Q: What does GGA-PBE give for BaBiNiO$_{6}$Sr (F$\bar{4}$3m) (remark: doubtful)?
A: The density of states within about 0.2 eV of the Fermi level is 0.240 states/eV per atom.

Task: estimate the LDA result for Al$_{3}$NNi (Pm$\bar{3}$m) (in the unit cell of Fe$_{3}$NiN).
Answer: density of states within about 0.2 eV of the Fermi level 0.238 states/eV per atom and largest spin moment on one atom 0.000 μB